Simulation summary

formula; system; method; remark; qB(reacting O, TS) from Bader charge analysis [e]; qB(reacting Ru, TS) from Bader charge analysis [e]; qB(reacting C, TS) from Bader charge analysis [e]
methylated amorphous SiO2 with 2.8 × 10¹⁴ Si-CH3/cm² and 1.4 × 10¹⁴ OH/cm² (SiOCH model); "reaction [C8H18O3P]* + Ru(tmm)(CO)3 → [C8H18O3P]Ru(tmm)(CO)2* + CO (Ru(tmm)(CO)3 = tricarbonyl(trimethylenemethane)ruthenium) at a full inhibitor layer of octylphosphonic acid (bound by OctPO3H2 + OH* → PC8H18O3* + H2O; 0.7 per nm²), 1.45 nm² supercell"; r2SCAN+rVV10; "an unconfirmed saddle; one patch of a glass that a learned potential made; the slab may have a lower form"; -1.51; 0.88; 1.15